Simulation summary

crystal  space group  case  experiment  functional  remark  result
zirconium niobium aluminum carbide (ZrNbAlC)  P63mc  Ge-on-Al substitution (Ge_Al), 1 in 8  -  r2SCAN  -  substitution energy -0.25 eV
kyanite (Al2SiO5)  P-1  Hg-on-Al substitution (Hg_Al) (site 2 of 4), 1 in 8  undoped Al2SiO5 (kyanite, P-1): band gap = 9.4 eV (300 K, normal-incidence specular reflectance)  r2SCAN  -  theoretical widest gap near the Fermi level 3.843 eV; theoretical gap between filled and empty levels 0.336 eV
magnesium cadmium zinc sulfide (Mg3CdZn4S8)  Cm  Cu-on-Mg substitution (Cu_Mg) (site 2 of 3), 1 in 6  -  r2SCAN  -  theoretical widest gap near the Fermi level 2.434 eV; theoretical gap between filled and empty levels 0.000 eV
Al2 In1 P2 Sb1  Imm2  -  -  PET-OMat-S (machine-learned potential)  -  elastic Debye temperature 311.7 K
LuOBr (lutetium oxybromide)  R-3m  -  -  rVV10  doubtful  mean electron effective mass 0.41 electron masses
KNaNb2S6  Cm  -  -  LDA  -  volume 21.1 Å³ per atom
Ta-Mo-Cr compound Ta4MoCr  P4/mmm  (110)-oriented surface, 4.5 Å film  -  HSE03  -  theoretical band gap 0.00 eV
vanadium oxide (V5O12)  P1  Ti-on-vanadium substitution (Ti_V) (site 5 of 5), 20% Ti  -  r2SCAN+D3(BJ)-ATM  -  net spin moment of the cell 0.000 μB; largest spin moment on one atom 0.000 μB
Zr-Pt-Ga-Al compound Zr2Pt2GaAl  P-6m2  Hg-on-Ga substitution (Hg_Ga), 1 in 6  -  HSE06  doubtful  substitution energy 1.20 eV
titanium palladium germanide (TiPdGe)  P-62m  Pb-on-Pd substitution (Pb_Pd), 1 in 9  -  PET-OMat-S (machine-learned potential)  -  substitution energy 2.98 eV
Rh-Pt-Al compound Rh3PtAl4  P4/mmm  (110)-oriented surface, 6.2 Å film  -  r2SCAN  -  work function 4.87 eV
nickel tungsten phosphide (NiWP2)  P63/mmc  (10-10)-oriented surface, 8.6 Å film  -  PBEsol  -  work function 5.06 eV
double perovskite Sr2ScNbO6(010)  P21/c  11.4 Å film  -  HSE03  -  theoretical smallest direct gap 4.225 eV
titanium aluminum vanadium carbide (TiAlV2C4)  C2/m  (010)-oriented surface, 4.4 Å film  -  LDA  doubtful: the cells may differ in a second way, such as a distortion that only some of them made, so their differences needn't come from the stated change  work function 4.66 eV
Co-Cu-Ag-Al compound Co2CuAg4Al  P4mm  -  -  MACE-MPA-0 (machine-learned potential)  -  elastic Debye temperature 292.7 K
Ga2Al2NP3  Cm  (010) surface, 3.7 Å film  -  HISS  -  theoretical smallest direct gap 3.590 eV
Sr-Au-Bi compound SrAuBi  P-6m2  -  -  HSE06  -  density of states within about 0.2 eV of the Fermi level 0.167 states/eV per atom; mean Fermi velocity 4.344 10⁵ m/s
Ca3LaY4C16  I4mm  -  -  r2SCAN  -  volume 14.9 Å³ per atom
strontium gallium nitride (Sr6Ga5N)  R-3c  -  -  LDA  -  density of states within about 0.4 eV of the Fermi level 0.435 states/eV per atom
rubidium niobium chloride (RbNbCl6)  R-3  -  -  PET-OMAD-S (machine-learned potential)  without LO-TO splitting  highest zone-center phonon frequency 356 cm⁻¹
PtTe  R-3m  As substituting for Te, 1 in 14  -  HSE06+D3(BJ)  doubtful  substitution energy 0.54 eV
manganese cobalt germanide (Mn2CoGe)  F-43m  Cr-on-Ge substitution (Cr_Ge), 1 in 8  -  r2SCAN  doubtful  lattice constant a 5.916 Å; mean distance from the doped site to its 8 nearest neighbours 2.580 Å; change in volume per atom -1.579 %
scandium copper silicide (ScCu2Si)  Cmcm  -  -  BEEF-vdW  doubtful: it includes the strain energy of another functional's geometry  formation energy -0.41 eV per atom
thallium iron sulfide (TlFeS2)  C2/m  neutral Fe vacancy defect (Vac_Fe), 32-atom cell  -  r2SCAN  doubtful  mean outward shift of the defect site's first shell of neighbours 0.162 Å; largest shift of a host atom 0.286 Å
Ca-Zn-In compound CaZnIn5  P4/mmm  Hf-on-Ca substitution (Hf_Ca), 1 in 4  -  HSE06  -  density of states within about 0.4 eV of the Fermi level 0.342 states/eV per atom
scandium zinc aluminum silicide (Sc3ZnAl3Si2)  P-62m  -  -  r2SCAN  -  density of states within about 0.4 eV of the Fermi level 0.446 states/eV per atom
As2 Ba1 O8 Ti1  P-3  N-on-O substitution (N_O) (4-fold site), 1 in 24  -  r2SCAN  -  substitution energy 5.35 eV
Mg3La3Ir2Au  P-62m  (10-10) surface, 19.6 Å film  -  HSE06  -  work function 2.41 eV
strontium platinum hydride (SrPtH4)  Immm  (001)-oriented surface, 7.0 Å film  -  vdW-DF3-opt1  -  electron affinity 4.19 eV
Mn-Ga compound Mn5Ga6  Immm  (001)-oriented surface, 11.8 Å film  -  HSE06  -  work function 4.29 eV
Sr-Ag-Zn-Ga compound Sr2AgZn4Ga3  P-4m2  -  -  r2SCAN  -  density of states within about 0.4 eV of the Fermi level 0.386 states/eV per atom
Ca-Pd-In-Sn compound Ca2Pd4InSn  P-3m1  (10-10)-oriented surface, 7.9 Å film  -  AM05  -  work function 3.04 eV